* Hf8C3N3S2 (space group P-3m1), V_N[0] (site 1 of 2), supercell size: 48 atoms, reference: pure elements: r2SCAN (remark: doubtful) E_f 3.49 eV
* Ca6InO8 (space group Fm-3m), V_Ca[0], supercell size: 30 atoms, reference: pure elements: r2SCAN E_f 9.96 eV
* FePt4Ni3 (space group P4mm), neutral Fe-on-Pt antisite (next to 4 Fe, 4 Ni and 4 Pt), 32-atom cell, from the pure elements: PBEsol E_f 0.05 eV
* MgRhNiIn (space group F-43m), In_Ni[0], supercell size: 32 atoms, reference: pure elements: HSE06 (remark: doubtful: it includes the strain energy of another functional's geometry) E_f 1.65 eV
* SnGe13 (space group Imm2), V_Ge[0] (site 2 of 7), supercell size: 28 atoms, chemical potential limit: Ge-rich: LDA E_f 1.79 eV
* Re4Al11 (space group P-1), neutral Al vacancy (site 4 of 6), 30-atom cell, Re-rich: r2SCAN E_f 2.15 eV
* La5Pt2Sn (space group Fmmm), Sn_Pt[0] (site 2 of 2), supercell size: 32 atoms, reference: pure elements: rev-vdW-DF2 (remark: doubtful: it includes the strain energy of another functional's geometry) E_f 1.07 eV
* Ta2PdC (space group R-3m), V_C[0], supercell size: 28 atoms, reference: pure elements: r2SCAN E_f 2.44 eV